Nb2 S7 Te1 W2 (P1, No. 1), neutral missing S atom (site 1 of 7), cell size N_atoms = 24
functional: GFN1-xTB (tight binding)
D(E) averaged from about 0.4 eV below to about 0.4 eV above EF: 0.528 states/eV per atom

Cd5 S3 Se2 (Imm2, No. 44), (0 1 0) surface plane, film thickness 10.5 Å
functional: HSE06 hybrid DFT
calculated bandgap energy: 2.31 eV

N1 Sn1 Y2 (R-3m, No. 166)
functional: mBEEF
D(E) averaged from about 0.2 eV below to about 0.2 eV above EF: 0.266 states/eV per atom
⟨vF⟩: 6.003 10⁵ m/s

Pt1 Ru1 (R-3m, No. 166), (10-11) surface plane, film thickness 9.3 Å
functional: HSE12s
workfunction: 5.26 eV

Mg1 S1 Se2 Zn2 (Imm2, No. 44), substitutional Cl on the Se site (next to 4 Zn), 1 out of 10
functional: r2SCAN meta-GGA
substitution energy: 1.55 eV

Al4 Ga1 N2 P3 (I-4m2, No. 119), (1 0 0) surface plane, film thickness 7.2 Å
functional: mBEEF
valence band maximum below the vacuum level: 5.06 eV

Hf1 O4 Zr1 (I4_1/amd, No. 141)
functional: GW (G₀W₀@r2SCAN)
calculated largest Eg near the Fermi energy: 5.092 eV
calculated E_gap (HOMO-LUMO): 5.092 eV

Ac2 H4 S2 Sr1 (I4/mmm, No. 139), (1 0 0) surface plane, film thickness 6.2 Å
functional: HSEsol
calculated smallest direct gap: 1.446 eV